When intermetallic Na2Sr2Tl in I4/mmm, tetragonal is calculated with DFT (PBEsol), the E_form is -0.20 eV per atom.